Q: What does PBEsol give for the (010) orthorhombic ordered BaGe₀.₅Si₀.₅ surface (Amm2, #38) (slab thickness = 10.0 Å)?
A: The density of states within about 0.2 eV of the Fermi level is 0.751 states/eV per atom.

Task: estimate the LDA result for the (100) surface of Cu3Al (Pmmn) (8.5 Å film).
Answer: density of states within about 0.2 eV of the Fermi level 0.379 states/eV per atom

Task: estimate the r2SCAN result for trigonal LaAl₂Ge₂ (P3̄m1, #164).
Answer: density of states within about 0.2 eV of the Fermi level 0.340 states/eV per atom

Q: What does r2SCAN give for the (010) orthorhombic dinickel germanide surface (slab thickness = 3.8 Å)?
A: The density of states within about 0.2 eV of the Fermi level is 1.068 states/eV per atom.

Task: estimate the PBEsol result for the (101) surface of tetragonal Sr-122 (SrFe₂As₂) (I4/mmm, #139) (slab thickness = 11.1 Å) (remark: doubtful).
Answer: density of states within about 0.2 eV of the Fermi level 1.065 states/eV per atom

Task: estimate the PBEsol result for the (100) tetragonal PtCoAl surface (I4mm, #107) (slab thickness = 5.5 Å).
Answer: density of states within about 0.2 eV of the Fermi level 0.892 states/eV per atom, spin polarisation near the Fermi level -56.65 % and largest spin moment on one atom 1.734 μB

Task: estimate the r2SCAN result for the (010) monoclinic ordered Hf₀.₅Ti₀.₅Si surface (P2₁/m, #11) (slab thickness = 5.5 Å).
Answer: density of states within about 0.2 eV of the Fermi level 0.411 states/eV per atom

Task: estimate the PBEsol result for the (100) orthorhombic MoPt surface (Pmma, #51) (slab thickness = 9.0 Å).
Answer: density of states within about 0.2 eV of the Fermi level 0.976 states/eV per atom

Task: estimate the LDA result for the (10-10) surface of Mg2PtSi (P63/mmc) (11.1 Å film).
Answer: density of states within about 0.2 eV of the Fermi level 0.334 states/eV per atom

Task: estimate the PBEsol result for the (112̄0) hexagonal SrAlSi surface (P6̄m2, #187) (slab thickness = 4.2 Å) (remark: doubtful).
Answer: density of states within about 0.2 eV of the Fermi level 1.145 states/eV per atom

Q: What does PBEsol give for the (001) surface of C54 TiGe2 (Fddd) (8.7 Å film)?
A: The density of states within about 0.2 eV of the Fermi level is 0.932 states/eV per atom.

Q: What does LDA give for the (101̄0) trigonal CoNi₂Al₃ surface (P3̄m1, #164) (slab thickness = 14.0 Å)?
A: The density of states within about 0.2 eV of the Fermi level is 0.621 states/eV per atom.

Task: estimate the PBE result for tetragonal Co₂NiCu (I4/mmm, #139).
Answer: density of states within about 0.2 eV of the Fermi level 1.142 states/eV per atom, mean Fermi velocity 2.669 10⁵ m/s, spin polarisation near the Fermi level -72.38 % and largest spin moment on one atom 1.647 μB

Q: What does revPBE+D3(BJ) give for the (111) surface of gold (Au) (slab thickness = 11.8 Å)?
A: The density of states within about 0.2 eV of the Fermi level is 0.299 states/eV per atom.

Task: estimate the PBEsol result for L12 VPt₃.
Answer: density of states within about 0.2 eV of the Fermi level 1.070 states/eV per atom, spin polarisation near the Fermi level 73.10 % and largest spin moment on one atom 1.377 μB
In experiments on VPt3 (phase not stated), the ordered moment is 1 μB (for V, 1.7 K, atomically ordered).

Task: estimate the PBE result for the (110) surface of TiNbSi4 (F222) (4.1 Å film) (remark: doubtful).
Answer: density of states within about 0.2 eV of the Fermi level 0.731 states/eV per atom

Q: What does revPBE give for MgSnAs2 (R3m) (remark: doubtful)?
A: The density of states within about 0.2 eV of the Fermi level is 0.049 states/eV per atom.

Task: estimate the r2SCAN+rVV10 result for an atomically thin sheet of monoclinic NbWSe₄ (C2/m, #12) (2 monolayers).
Answer: density of states within about 0.2 eV of the Fermi level 0.499 states/eV per atom

Task: estimate the PBE result for orthorhombic NiGe (Pnma).
Answer: density of states within about 0.2 eV of the Fermi level 0.273 states/eV per atom

Task: estimate the PBE result for the (110) surface of PtNiCuZn (Pmm2) (8.7 Å film) (remark: doubtful).
Answer: density of states within about 0.2 eV of the Fermi level 0.715 states/eV per atom

Task: estimate the LDA result for hexagonal tantalum phosphide (TaP) (P6̄m2, #187).
Answer: density of states within about 0.2 eV of the Fermi level 0.150 states/eV per atom and mean Fermi velocity 4.001 10⁵ m/s

Task: estimate the r2SCAN result for the (001) monoclinic CoNiAl₂ surface (P2₁, #4) (slab thickness = 9.1 Å).
Answer: density of states within about 0.2 eV of the Fermi level 0.579 states/eV per atom

Task: estimate the r2SCAN result for the (100) orthorhombic CoPtSi₂ surface (Pmn2₁, #31) (slab thickness = 6.8 Å).
Answer: density of states within about 0.2 eV of the Fermi level 0.496 states/eV per atom

Task: estimate the r2SCAN result for the (101̄0) Fe2P-type Pt₂Ge surface (P6̄2m, #189) (slab thickness = 5.9 Å).
Answer: density of states within about 0.2 eV of the Fermi level 0.456 states/eV per atom

Task: estimate the LDA result for the (110) cubic PdAu surface (Pm3̄m, #221) (slab thickness = 11.4 Å) (remark: doubtful).
Answer: density of states within about 0.2 eV of the Fermi level 0.731 states/eV per atom

Task: estimate the r2SCAN result for a sheet of ZrTiSe2Te2 (Pm) (2 layers) (remark: doubtful).
Answer: density of states within about 0.2 eV of the Fermi level 0.247 states/eV per atom

Q: What does PBE give for HfPdBi (I4mm)?
A: The density of states within about 0.2 eV of the Fermi level is 0.482 states/eV per atom and the mean Fermi velocity is 5.304 10⁵ m/s.

Task: estimate the PBE+D3(BJ) result for monoclinic ordered HfS₀.₅SeTe₀.₅ (Pm, #6) (remark: doubtful).
Answer: density of states within about 0.2 eV of the Fermi level 0.098 states/eV per atom

Task: estimate the r2SCAN result for tetragonal CaNiZnP₂ (I4̄m2, #119).
Answer: density of states within about 0.2 eV of the Fermi level 0.491 states/eV per atom

Q: What does PBEsol give for the (001) rocksalt scandium mononitride surface (slab thickness = 15.7 Å)?
A: The density of states within about 0.2 eV of the Fermi level is 0.017 states/eV per atom.

Q: What does PBEsol give for the (101̄0) trigonal NbTiN₂ surface (P3̄m1, #164) (slab thickness = 10.1 Å)?
A: The density of states within about 0.2 eV of the Fermi level is 0.542 states/eV per atom.

Q: What does PBE give for the (110) tetragonal Fe₂CoPd surface (P4/mmm, #123) (slab thickness = 5.7 Å)?
A: The density of states within about 0.2 eV of the Fermi level is 0.688 states/eV per atom and the largest spin moment on one atom is 2.981 μB.